[r2SCAN] rhombohedral lead zirconate titanate 50/50 (space group R3m, rhombohedral), iron on the lead site (Fe_Pb), lattice site of multiplicity 3 and Wyckoff letter a, bonded to 9 O, bond lengths averaging 2.77 Å: r_min(Fe–O), charge state q = +3 = 1.81 Å, displacement of Fe from the lattice site in charge state +3 = 1.69 Å, r_min(Fe–O), charge state q = +2 = 1.81 Å, displacement of Fe from the lattice site in charge state +2 = 1.61 Å, r_min(Fe–O), charge state q = +1 = 1.84 Å, displacement of Fe from the lattice site in charge state +1 = 1.43 Å